Crystal, Space group, Method, Polycrystalline transverse sound velocity [km/s], θ_D from elastic constants [K]
RbVOBrCl3, "P1, no. 1", HSE06, 0.912, 96.59
TeSe, "C2, no. 5", PET-OMAD-S (machine-learned potential), 1.983, 214.6
Ta2Nb4Mo3W3 intermetallic, "Cm, no. 8", SevenNet-l3i5 (machine-learned potential), 1.958, 256.3
La3Y3MgIn2Al3, "Imm2, no. 44", HSE06, 2.567, 282.4
Au4Se4Br3Cl, P1, rVV10, 1.183, 129.8
Cs2RbTlPd2S4, "Cm, no. 8", PBEsol, 1.221, 136.8
potassium copper sulfide KCuS, "Cmcm, no. 63", HSE03, 1.312, 138.5
titanium nitride Ti3N4, "C2/m, no. 12", r2SCAN, 5.633, 844.9
magnesium vanadium oxide Mg2V2O7, "C2/m, no. 12", PBEsol, 3.626, 528.0
MgHg2ZnTe3S, "Cm, no. 8", PET-OMat-S (machine-learned potential), 1.623, 171.4
Fr2Rb3KH6, Cm, PET-MAD-S 1.6 (machine-learned potential), 1.613, 173.3
Ta10NiPt intermetallic, "C2/m, no. 12", PBEsol, 2.089, 273.1
calcium magnesium carbide Ca3MgC6, "Pm, no. 6", PBEsol, 2.841, 383.3
manganese tungsten silicide Mn3W3Si2, "R32, no. 155", HSE06, 3.377, 480.5
SnZn3Se2Te2, "Amm2, no. 38", PBEsol, 1.880, 209.6
lithium lutetium bismuth telluride Li2LuBiTe4, "P2/m, no. 10", PBEsol, 1.780, 194.4
vanadium carbide V4C3, "C2/m, no. 12", PBEsol, 5.013, 776.8
Al4P2AsSb, I-4, PBEsol, 3.436, 400.7
Na3TaSe2Po2, "Fmm2, no. 42", PBEsol, 1.099, 118.8
AgAlSiTe3Se, "P1, no. 1", PBEsol, 1.903, 207.1
calcium magnesium telluride Ca3MgTe4, "Pm-3m, no. 221", PET-OMAD-S (machine-learned potential), 2.404, 255.1
Hf2TeSe, "Pc, no. 7", PET-OMat-S (machine-learned potential), 2.388, 284.0
Ba3SrZn2P2Sb2, "Pm, no. 6", HSE06, 1.890, 194.7
CaTi2Cu3 intermetallic, "P4/mmm, no. 123", PBEsol, 2.421, 321.1